r²SCAN-D4//ωB97X-D3(BJ) gives the gas-phase dissociative ionization e⁻ + CoCl(CO) → CoCl⁺ + CO + 2 e⁻ (remark: not checked against measurements) a thermochemical threshold energy at 0 K of 11.03 eV.
CCSD(T)//ωB97X-D3(BJ) predicts that the gas-phase dissociative ionization e⁻ + ZnEtBr → ZnBr⁺ + C2H5 + 2 e⁻ (remark: not checked against measurements) has a thermochemical threshold energy at 0 K of 11.67 eV.